According to DFT (PBEsol), monoclinic NiAgSn<sub>2</sub> (#11) has a lattice constant a of 5.480 Å, a lattice constant b of 4.060 Å, a lattice constant c of 7.189 Å, a density of 9.018 g/cm³, a mean distance to the nearest neighbour of 2.670 Å and a β of the conventional cell of 111.6 °.
According to DFT (r2SCAN), SrZrSe3 (Pnma) (+1% uniaxial strain along [001]) has a lattice constant a of 8.979 Å, a lattice constant b of 3.987 Å, a lattice constant c of 14.72 Å, a density of 5.240 g/cm³, a mean distance to the nearest neighbour of 2.761 Å and a shortest distance from Sr to its first shell of neighbours of 3.194 Å.
At the hybrid DFT (HSE06) level, InGa3Al4As8 (C2) (at 1.5 GPa) shows a lattice constant a of 11.38 Å, a lattice constant b of 11.39 Å, a lattice constant c of 8.048 Å, a density of 4.640 g/cm³, a mean distance to the nearest neighbour of 2.451 Å and a shortest distance from Ga to its first shell of neighbours of 2.439 Å.
At the DFT (r2SCAN) level, cubic Ti<sub>6</sub>PdIn (#200) (external pressure of 1.5 GPa) shows a lattice constant a of 5.114 Å, a density of 6.312 g/cm³, a mean distance to the nearest neighbour of 2.568 Å and a mean distance from the Pd site to its 12 nearest neighbours of 2.840 Å.
At the DFT (PBEsol) level, Mn2Ir2Co2GaSi (P-4m2) shows a lattice constant a of 4.106 Å, a lattice constant c of 5.853 Å, a density of 11.95 g/cm³ and a mean distance to the nearest neighbour of 2.502 Å.
According to DFT (PBEsol), MgFeCl6 (R-3) (spins ferromagnetic) has a lattice constant a of 5.905 Å, a lattice constant c of 15.95 Å, a density of 3.030 g/cm³ and a mean distance to the nearest neighbour of 2.264 Å.
According to hybrid DFT (HSE06), orthorhombic Cs<sub>2</sub>PdS<sub>2</sub> (#36) (under biaxial strain of -2.4% in the (100) plane) has a lattice constant a of 3.737 Å, a lattice constant b of 12.42 Å, a lattice constant c of 12.54 Å, a density of 4.981 g/cm³, a mean distance to the nearest neighbour of 2.797 Å and a shortest distance from S to its first shell of neighbours of 2.389 Å.
At the hybrid DFT (HSE06) level, monoclinic MgAl<sub>2</sub>Se<sub>2</sub>Te<sub>2</sub> (#5) shows a lattice constant a of 8.368 Å, a lattice constant b of 11.19 Å, a lattice constant c of 5.952 Å, a density of 4.008 g/cm³, a mean distance to the nearest neighbour of 2.495 Å and a β of the conventional cell of 133.1 °.
At the DFT (r2SCAN) level, trigonal Ti<sub>3</sub>ZrBi<sub>2</sub>P<sub>2</sub> (#164) (P3m1 ordered phase, 4% dissimilar pairs) (remark: doubtful: a label or description may not fit the structure that was computed) shows a lattice constant a of 3.724 Å and a lattice constant c of 26.11 Å.
At the hybrid DFT (HSE06) level, hexagonal AuCoO<sub>2</sub> (#194) (uniaxial strain ε = -2.25% along [0001]) shows a lattice constant a of 2.911 Å, a density of 11.05 g/cm³, a mean distance to the nearest neighbour of 1.943 Å and a mean transverse strain of 0.697 %.
At the r2SCAN+rVV10 level, trigonal SnMo<sub>3</sub>Se<sub>6</sub>Te<sub>2</sub> (#156) (external pressure of 4.5 GPa) shows a lattice constant a of 3.426 Å, a lattice constant c of 24.96 Å, a density of 7.430 g/cm³, a mean distance to the nearest neighbour of 2.614 Å and a mean distance from the Mo site to its 6 nearest neighbours of 2.575 Å.
At the DFT (r2SCAN) level, orthorhombic Ti<sub>3</sub>VO<sub>8</sub> (#71) shows a lattice constant a of 5.922 Å, a lattice constant b of 6.443 Å, a lattice constant c of 6.475 Å, a density of 4.336 g/cm³, a mean distance to the nearest neighbour of 1.936 Å and a shortest distance from O to its first shell of neighbours of 1.916 Å.